wolfram (W) in Im-3m, 1/2⟨111⟩ screw dislocation with an O interstitial, b = 1/2⟨111⟩, line direction ⟨111⟩, defect spacing of 8.2 Å along the line; DFT-PBEsol; bulk value of the shortest O bond length: 1.94 Å; Löwdin partial charge of O in bulk material: -0.46 e
gallium mononitride (GaN) in P63mc, O substituting for N at a c-type threading screw dislocation (TSD), b = [0001], u = [0001], lowest-energy core of those found, linear defect density 1/(10.4 Å); DFT-r2SCAN; nearest-neighbor distance of O at the dislocation core, charge state +1: 1.84 Å; net atomic charge of O at the dislocation core from Löwdin population analysis, charge state +1: -0.70 e; distance r from the core center, most stable site, charge state +1: 1.9 Å; excess Voronoi volume of its most stable site in the clean dislocation core, for charge state +1: 7.3 %
elemental rhodium (Rh) in Fm-3m, interstitial oxygen atom at the 1/2⟨110⟩ edge dislocation, 1/2⟨110⟩(111) slip system, dislocation line along ⟨112⟩, one defect every 9.3 Å along the dislocation; DFT-PBEsol; bulk value of the shortest O bond length: 1.9 Å; Löwdin partial charge of O in bulk material: -0.52 e